Computed values

## PaS3 [P21/m]
r²SCAN+rVV10 shifted to the HSE06 gap results
589 nm refractive index along an indicatrix axis inclined at 24° to a: 3.42
b-axis refractive index at 589 nm: 3.87
index of refraction at 589 nm for light polarized 38° from the c-axis: 5.25

## KC2N2I [C2/m]
r²SCAN+rVV10 shifted to the HSE06 gap results
b-axis refractive index at 589 nm: 1.54
589 nm refractive index along an indicatrix axis inclined at 28° to a: 1.54
index of refraction at 589 nm for light polarized 23° from the c-axis: 2.14

## Li3CeBr6 [C2]
r²SCAN+U shifted to the HSE06 gap results
refractive index at 589 nm approximately along c*: 1.71
589 nm refractive index along an indicatrix axis inclined at 10° to a: 1.73
b-axis refractive index at 589 nm: 1.74

## Li3FeVP4O14 [P1]
r²SCAN+U shifted to the HSE06 gap results
589 nm refractive index along an indicatrix axis inclined at 54° to a: 1.61
589 nm refractive index along an indicatrix axis inclined at 49° to a: 1.64
index of refraction at 589 nm for light polarized 39° from the c-axis: 1.66

## Li5FeO4 [Pbca]
r²SCAN+U shifted to the HSE06 gap results
real part of the refractive index for E ∥ a at 589 nm: 1.80
b-axis refractive index at 589 nm: 1.76
refractive index along the c axis at 589 nm: 1.77

## BiSm3O3 [C2/m]
r²SCAN shifted to the HSE06 gap results
b-axis refractive index at 589 nm: 3.13
589 nm refractive index along an indicatrix axis inclined at 10° to a: 3.15
index of refraction at 589 nm for light polarized 39° from the c-axis: 3.68

## C7H6ClNO2 [P-1]
r²SCAN+rVV10 shifted to the HSE06 gap results
589 nm refractive index along an indicatrix axis inclined at 30° to a: 1.52
refractive index n at 44° from [010] (λ = 589 nm): 1.85
index of refraction at 589 nm for light polarized 35° from the c-axis: 2.05

## RhLi2NaCl6 [R3]
r²SCAN shifted to the HSE06 gap results
real part of the refractive index at 589 nm with the electric field perpendicular to c: 1.94
refractive index along the c axis at 589 nm: 1.95

## V2OF5 [P1]
r²SCAN+U shifted to the HSE06 gap results
refractive index n at 46° from [010] (λ = 589 nm): 1.86
589 nm refractive index along an indicatrix axis inclined at 25° to a: 1.91
index of refraction at 589 nm for light polarized 27° from the c-axis: 1.94

## InRbP2S7 [C2]
r²SCAN+rVV10 shifted to the HSE06 gap results
RI (λ = 589 nm, ⊥ ab plane): 2.27
b-axis refractive index at 589 nm: 2.34
real part of the refractive index for E ∥ a at 589 nm: 2.38

## ordered Rb0.5K1.5NaAs [P3m1]
r²SCAN+rVV10 shifted to the HSE06 gap results
real part of the refractive index at 589 nm with the electric field perpendicular to c: 3.13
refractive index along the c axis at 589 nm: 3.17

## OsTl2Na2O6 [C2/m]
r²SCAN shifted to the HSE06 gap + spin-orbit coupling results
refractive index along the c axis at 589 nm: 0.92
b-axis refractive index at 589 nm: 2.99
refractive index at 589 nm normal to the bc plane: 2.76

## CoHC5O4 [C2/m]
r²SCAN shifted to the HSE06 gap results
589 nm refractive index along an indicatrix axis inclined at 7° to a: 1.66
b-axis refractive index at 589 nm: 2.11
refractive index at 589 nm approximately along c*: 2.15

## PuLiCs2I6 [C2/m]
r²SCAN+rVV10 shifted to the HSE06 gap results
real part of the refractive index for E ∥ a at 589 nm: 1.88
b-axis refractive index at 589 nm: 1.89
RI (λ = 589 nm, ⊥ ab plane): 1.90

## AgTlRbCl3 [P21/m]
r²SCAN+rVV10 shifted to the HSE06 gap results
589 nm refractive index along an indicatrix axis inclined at 17° to a: 1.87
b-axis refractive index at 589 nm: 1.88
index of refraction at 589 nm for light polarized 15° from the c-axis: 1.90

## KV2O7Se [Pnma]
r²SCAN+U shifted to the HSE06 gap results
real part of the refractive index for E ∥ a at 589 nm: 1.97
b-axis refractive index at 589 nm: 2.00
refractive index along the c axis at 589 nm: 1.92

## C11H10N2O2S2 [P-1]
r²SCAN+rVV10 shifted to the HSE06 gap results
589 nm refractive index along an indicatrix axis inclined at 31° to a: 1.59
index of refraction at 589 nm for light polarized 30° from the c-axis: 2.09
refractive index n at 33° from [010] (λ = 589 nm): 2.38

## InZn2NaTe4 [I-42m]
r²SCAN+rVV10 shifted to the HSE06 gap results
real part of the refractive index at 589 nm with the electric field perpendicular to c: 3.03
refractive index along the c axis at 589 nm: 3.10

## CrP3O9 [Cc]
r²SCAN+U shifted to the HSE06 gap results
b-axis refractive index at 589 nm: 1.64
589 nm refractive index along an indicatrix axis inclined at 54° to a: 1.65
index of refraction at 589 nm for light polarized 18° from the c-axis: 1.67

## W3Te4Se2 [P3m1]
r²SCAN shifted to the HSE06 gap + spin-orbit coupling results
real part of the refractive index at 589 nm with the electric field perpendicular to c: 4.36
refractive index along the c axis at 589 nm: 3.53

## RhSr2F7 [P21/c]
r²SCAN shifted to the HSE06 gap results
index of refraction at 589 nm for light polarized 42° from the c-axis: 1.59
b-axis refractive index at 589 nm: 1.60
589 nm refractive index along an indicatrix axis inclined at 43° to a: 1.61

## InNaRbF5 [C2/c]
r²SCAN shifted to the HSE06 gap results
index of refraction at 589 nm for light polarized 6° from the c-axis: 1.39
principal refractive index at 589 nm (axis close to the bc-plane normal): 1.40
b-axis refractive index at 589 nm: 1.40

## RuTlH2Cl8 [P-1]
r²SCAN+rVV10 shifted to the HSE06 gap results
589 nm refractive index along an indicatrix axis inclined at 42° to a: 1.98
refractive index n at 37° from [010] (λ = 589 nm): 2.07
RI (λ = 589 nm, ⊥ ab plane): 2.74

## MgPbCaCl6 [P-31c]
r²SCAN+rVV10 shifted to the HSE06 gap results
real part of the refractive index at 589 nm with the electric field perpendicular to c: 1.88
refractive index along the c axis at 589 nm: 1.86

## Rb2Pb(SeO3)2 [R-3m]
r²SCAN shifted to the HSE06 gap results
real part of the refractive index at 589 nm with the electric field perpendicular to c: 1.92
refractive index along the c axis at 589 nm: 1.78

## RuCaCs2H6 [P-3m1]
r²SCAN shifted to the HSE06 gap results
real part of the refractive index at 589 nm with the electric field perpendicular to c: 1.84
refractive index along the c axis at 589 nm: 1.98

## C14H10CdN12S2 [C2/c]
r²SCAN+rVV10 shifted to the HSE06 gap results
b-axis refractive index at 589 nm: 1.63
real part of the refractive index for E ∥ a at 589 nm: 1.91
RI (λ = 589 nm, ⊥ ab plane): 2.04

## Al2ZnBr8 [C2/m]
r²SCAN+rVV10 shifted to the HSE06 gap results
b-axis refractive index at 589 nm: 1.84
589 nm refractive index along an indicatrix axis inclined at 31° to a: 1.89
index of refraction at 589 nm for light polarized 29° from the c-axis: 1.90

## Tl(SO4)(OH) [P1]
r²SCAN shifted to the HSE06 gap results
589 nm refractive index along an indicatrix axis inclined at 27° to a: 1.81
refractive index n at 27° from [010] (λ = 589 nm): 1.83
index of refraction at 589 nm for light polarized 38° from the c-axis: 1.86

## CeSrKCl6 [P-31c]
r²SCAN+U shifted to the HSE06 gap results
real part of the refractive index at 589 nm with the electric field perpendicular to c: 1.56
refractive index along the c axis at 589 nm: 1.54

## AuFr3Cl2 [Immm]
r²SCAN+rVV10 shifted to the HSE06 gap results
real part of the refractive index for E ∥ a at 589 nm: 1.90
b-axis refractive index at 589 nm: 1.95
refractive index along the c axis at 589 nm: 1.90

## AuLa3S6 [P-1]
r²SCAN+rVV10 shifted to the HSE06 gap results
589 nm refractive index along an indicatrix axis inclined at 38° to a: 2.60
index of refraction at 589 nm for light polarized 32° from the c-axis: 3.59
refractive index n at 21° from [010] (λ = 589 nm): 3.57